First-principles data

| Crystal | System | Method | Remark | Bonded Cl–Si distance [Å] | z − z(top heavy atom of the adsorbate-free surface) [Å] |
|---|---|---|---|---|---|
| clean monoclinic ZrO2(-111) surface | Cl atom (bonded to Si) of intact adsorbed SiHCl3, coverage = 0.75/nm2 | r2SCAN+rVV10 | at best metastable, as a reacted form is lower | 2.09 | 3.1 |
| Si(100)-(2×1), with one OH and one H on each dimer, and every OH on the same side of the row | Cl atom (in Cl2Si; bonded to Si; one of 2 alike) of reacted SiCl2 (turned into Cl2HOSi (with OH from the slab, on Si)), coverage 0.85 per nm² | r2SCAN+rVV10 | the surface is metastable, as it has a lower form; other products may be lower | 2.06 | 2.1 |